At the PBEsol (partly with r²SCAN force constants) + T-matrix and Boltzmann transport level, the La_{B} defect in zinc blende BP (neutral, La relaxed off the site, 1e20 defects/cm³) (remark: the same calculation in r2SCAN missed its lab check; from a small supercell, whose images affect the defect strongly; the force constants are rough) shows a LTC at room temperature with the defect modelled solely by its mass difference ΔM of 132 W/mK and a phonon thermal conductivity at room temperature with defect-induced force-constant changes but no mass difference of 133 W/mK. At the HSE06 (partly with r²SCAN force constants) + T-matrix and Boltzmann transport level, B on Hf's site in monoclinic HfO2 (space group P21/c) (charge -1, B relaxed off the site, like an interstitial beside a vacancy, no free-carrier scattering, 1e20 defects/cm³, axes a < b < c) (remark: the same calculation in r2SCAN missed its lab check on dopants that give free carriers; the defect's scattering is probably a little low; the host's anharmonic force constants fit less well than usual) shows a lattice thermal conductivity κ_lat in the [100] direction at room temperature of 10.1 W/mK, a κph (∥ b, T = 300 K) of 10.6 W/mK and a κ_lat normal to the ab plane at room temperature of 8.81 W/mK. According to PBEsol (partly with r²SCAN force constants) + T-matrix and Boltzmann transport, the Sn_{Si} defect in β-Si3N4 (neutral, 1e20 defects/cm³, averaged over directions) (remark: the same calculation in r2SCAN missed its lab check; may not be converged in the phonon mesh; this method makes the pure crystal's conductivity far too high) has a LTC at room temperature with the defect modelled solely by its mass difference ΔM of 73.0 W/mK and a phonon thermal conductivity at room temperature with defect-induced force-constant changes but no mass difference of 99.2 W/mK. At the r²SCAN + T-matrix and Boltzmann transport level, the B_{i} defect in zinc blende SiC (charge +3, no free-carrier scattering, 1e20 defects/cm³) (remark: this method missed its lab check on dopants that give free carriers; the defect's scattering is probably a little low; may not be converged in the phonon mesh) shows a lattice thermal conductivity κL at room temperature with the defect modeled as a massless force-constant perturbation of 353 W/mK. According to r²SCAN + T-matrix and Boltzmann transport, the Y_{C} defect in diamond (C) (charge -1, no free-carrier scattering, 1e20 defects/cm³) (remark: this method missed its lab check on dopants that give free carriers) has a lattice thermal conductivity at room temperature with a boundary scattering length of 20 nm of 58.8 W/mK, a lattice thermal conductivity at room temperature with a boundary scattering length of 100 nm of 148 W/mK and a lattice thermal conductivity at room temperature with a boundary scattering length of 1000 nm of 263 W/mK. At the r²SCAN + T-matrix and Boltzmann transport level, the H_{i} defect in wurtzite AlN (charge -1, no free-carrier scattering, 1e20 defects/cm³, averaged over directions) (remark: this method missed its lab check on dopants that give free carriers; the defect's scattering is probably a little low) shows a lattice thermal conductivity κL at room temperature with the defect modeled as a massless force-constant perturbation of 267 W/mK. According to HSE06 (partly with r²SCAN force constants) + T-matrix and Boltzmann transport, the zinc monovacancy (V_Zn) in ZnInGaO4 (space group No. 160) (ordered model, charge -2, no free-carrier scattering, averaged over directions) (remark: the same calculation in r2SCAN missed its lab check on dopants that give free carriers; the defect's scattering is probably a little low; the real, disordered material conducts heat much less well; a lower structure may have been missed; this charge state may not be the stable one) has a phononic thermal conductivity at room temperature with 1 × 10¹⁷ defects per cubic centimeter of 25.4 W/mK, a kL (300 K, defect conc. 1e18 cm⁻³) of 25.3 W/mK, a lattice thermal conductivity at room temperature for a defect concentration of 1 × 10¹⁹ cm⁻³ of 24.3 W/mK, a lattice thermal conductivity at room temperature for a defect concentration of 1 × 10²⁰ cm⁻³ of 19.0 W/mK and a phononic thermal conductivity at room temperature with 1 × 10²¹ defects per cubic centimetre of 9.72 W/mK. At the r²SCAN + T-matrix and Boltzmann transport level, the Sb_{Ga} defect in zinc blende GaP (space group No. 216) (charge +2, no free-carrier scattering) (remark: this method missed its lab check on dopants that give free carriers; the defect's scattering is probably a little low) shows a phononic thermal conductivity at room temperature with 1 × 10¹⁷ defects per cubic centimeter of 104 W/mK, a kL (300 K, defect conc. 1e18 cm⁻³) of 103 W/mK, a lattice thermal conductivity at room temperature for a defect concentration of 1 × 10¹⁹ cm⁻³ of 93.0 W/mK, a lattice thermal conductivity at room temperature for a defect concentration of 1 × 10²⁰ cm⁻³ of 57.5 W/mK and a phononic thermal conductivity at room temperature with 1 × 10²¹ defects per cubic centimetre of 24.4 W/mK.